Computed values

Compound  Symmetry  System  Method  Remark  Formation energy from the elements [eV atom⁻¹]
rhombohedral Hf4Ga2BC  R3m  m/n superlattice, m = 1, n = 1  HSE06  -  -0.64
TiVMo2Se4Te4  P3m1  2 + 2 superlattice  r2SCAN+rVV10  -  -0.64
tetragonal GdLuTi4Ir4  P4/mmm  m/n superlattice, m = 1, n = 1  r2SCAN  -  -0.89
TaNbSe2S2  Pm  2 + 2 superlattice  r2SCAN+D3(BJ)  -  -1.09
PdPtB  Pmn21  1 + 1 superlattice  mBEEF  -  -0.29
orthorhombic PdSeS  P2_12_12_1  -  r2SCAN  doubtful: it includes the strain energy of another functional's geometry  -0.32
hexagonal LuNi2Sb  P6_3/mmc  -  PET-OMat-S (machine-learned potential)  -  -0.59
tetragonal ScTiGe  P4/nmm  -  r2SCAN  -  -0.80